Calculated properties

We ran RPBE on Ni at the Σ5 (310)[001] symmetric tilt grain boundary in fcc Cu (1.24 solute atoms per nm²) (remark: the same calculation in r2SCAN missed its lab check; the solute's site lies off the boundary plane) and found that its segregation energy at the most favorable segregation site, referenced to the lowest-energy bulk Cu site (negative means segregation is favorable) is 0.00 eV.